First-principles data

In-vacancy defect near the interface between Al2O3 and In0.5Ga0.5As(110), distance 2.6 Å into In0.5Ga0.5As from interface 2, (110) lower face of In0.5Ga0.5As meeting Al2O3, site coordinated by 4 As by r²SCAN (remark: one site in one model; shallow levels aren't counted; includes a wider rearrangement of the stack; the defect moves or rebonds away from this site) -> stable charge state q for EF anywhere in the In0.5Ga0.5As band gap -1 e